DFT results

One impact of a neutral 25 eV Xe atom on Si(100)-(2×1), with one Br on each dimer atom (incident along the normal, on a line that passes 0.93 Å from Br 2.1 Å above the top and 0.70 Å from Si at the top, slab at 0 K) was studied in r2SCAN molecular dynamics (remark: one trajectory, not a mean), where its Xe projectile depth at deepest penetration (from the topmost host atom, positive downward) equals -1.02 Å, its projectile–Br distance of closest approach equals 2.06 Å, its projectile–Si distance of closest approach equals 2.78 Å, its highest recoil energy among the slab's silicon atoms equals 1.48 eV and its highest recoil energy among the slab's bromine atoms equals 13.88 eV.